First-principles data

Formula, Space group, Case, Functional, Remark, Result
hafnium(III) nitride, "Fm-3m, #225", "vacancy-assisted Al migration, on N's site, paired with a vacancy of N", PBEsol on r2SCAN geometries, not checked against measurements; activation energies built on it missed their lab check, migration barrier (in all three dimensions) 2.87 eV; top of the highest hop in which the guest moves (above the lowest guest-vacancy pair) 2.87 eV
aluminum vacancy on the (210) face of fcc aluminum, -, ideal cut, r2SCAN meta-GGA, this method missed its lab check on pure metals' adatoms; this ideal face wouldn't be stable in equilibrium, migration barrier (along [001]) 0.64 eV; migration barrier (across [001]) 0.73 eV
diffusion of the Ni self-interstitial along the coincidence interface of NiAl(110) with bcc Ta(110), -, "matched at 2:3 surface cells, rotated by 0°, Ta strained by 0.1% and 0.1%", DFT (PBEsol), the same calculation in r2SCAN missed its lab check; an idealized interface, migration barrier (along [001]) 0.40 eV
diffusion of the Ni self-interstitial along the Σ9 (221)[1-10] symmetric tilt grain boundary in CsCl-type NiAl, -, -, r2SCAN meta-GGA, not checked against measurements; a path might leave an antisite behind, migration barrier (along [1-10]) 1.64 eV
molybdenum monocarbide, "P-6m2, #187", "vacancy-assisted Ru migration, on C's site, paired with a vacancy of C", r2SCAN meta-GGA, not checked against measurements; an upper bound; activation energies built on it missed their lab check, migration barrier (within the (001) plane) 3.16 eV; upper bound on the migration barrier (in all three dimensions) 4.51 eV; top of the highest hop in which the guest moves (above the lowest guest-vacancy pair) 1.03 eV
Al vacancy on Au-terminated fluorite AuAl2(100), -, "ideal cut, lowest-energy termination", RPBE, the same calculation in r2SCAN missed its lab check on pure metals' adatoms; its lowest form is 2 × Al vacancy plus Al adatom; a lower form of the defect may exist; this ideal face wouldn't be stable in equilibrium, "migration barrier 0.59 eV; activation energy of diffusion, formation plus migration (stoichiometric crystal at 300 °C) 0.87 eV; migration barrier counted from the lowest metastable state on its path 0.31 eV; saddle-point energy relative to the unreconstructed defect 0.25 eV"
molybdenum monophosphide, "P-6m2, #187", "vacancy-assisted Cu migration, on P's site, paired with a vacancy of P", r2SCAN meta-GGA, not checked against measurements; activation energies built on it missed their lab check, migration barrier (within the (001) plane) 1.92 eV; upper bound on the migration barrier (in all three dimensions) 4.19 eV; top of the highest hop in which the guest moves (above the lowest guest-vacancy pair) 1.13 eV
diffusion of the Al vacancy along the coincidence interface of Al3Sc(111) with Ti-terminated TiN(111), -, "matched at 1:4 surface cells, rotated by 0°, TiN strained by -3.4% and -3.4%", DFT (PBEsol), the same calculation in r2SCAN missed its lab check; an idealized interface, "migration barrier (along [10-1]) 1.09 eV; migration barrier (along [-12-1]) 1.09 eV; migration barrier in the easiest direction minus the bulk's 0.10 eV; migration barrier in the easiest direction minus the bulk's, plus the segregation energy 0.27 eV"